formula & symmetry & method & result & experimental value \\
\hline
Bi₂PoS₄Ti₂ & P6̄m2 & r2SCAN+D4 & plasmonic quality −ε1/ε2 at 633 nm 0.02; reflectance at 633 nm 52 %; share of sunlight that a flat surface absorbs 38 %; transmittance of daylight through a film 10 nm thick 30 % & - \\
CuLiMgTe₂ & P3m1 & r2SCAN+rVV10 & density 5.22 g/cm³; cohesive energy 3.22 eV/atom & - \\
Al₅HLi₂ & R3̄m & DFT (r2SCAN) & phonon-limited resistivity at 300 K along the best direction 5.69 μΩ cm; ratio of the highest to the lowest resistivity by direction 10.07; phonon-limited resistivity at 77 K by Ziman's formula in r2SCAN 0.73 μΩ cm; rise of the phonon-limited resistivity with temperature at 300 K in r2SCAN 0.409 % per K; Drude lifetime of the electrons at 300 K in r2SCAN 13.3 fs; plasma energy in r2SCAN 6.73 eV & - \\
CHg₂NS & C2/m & optB88-vdW & formation energy 0.23 eV per atom & - \\
Hf₂LiN₄Sc & I4̄m2 & DFT (r2SCAN) & shear modulus 159.7 GPa; Young's modulus 384 GPa & - \\
BrLaN₂Th & P3m1 & r2SCAN+rVV10 & volume 21.7 Å³ per atom & - \\
FTl-II & - & optB86b-vdW & formation energy -1.78 eV per atom & formation enthalpy = -1.619 eV/atom (298 K) \\
HgS₃Zn₂ & Imm2 & evGW0 & calculated band gap 2.36 eV & - \\